Computed values

1. Zn2MgCaSe4 (Amm2, no. 38): LDA (remark: doubtful) directionally averaged hole effective mass (harmonic mean) 1.628 m_e
2. Ag2Cu2Ac4O4SeS3 (Fmm2, no. 42): HSE06 enthalpy of formation -2.16 eV per atom
3. YAuBi2 (P4/mmm), neutral Au vacancy, 32-atom cell, from the pure elements: r2SCAN+rVV10 defect formation energy 0.37 eV
4. Mg6Si2N (Fm-3m): PET-OMat-S (machine-learned potential) Hill shear modulus 37.85 GPa, polycrystalline Young's modulus (Hill) 93.92 GPa, single-crystal elastic constant C11 106.3 GPa, single-crystal elastic constant C12 37.36 GPa, single-crystal elastic constant C44 40.28 GPa, νH 0.241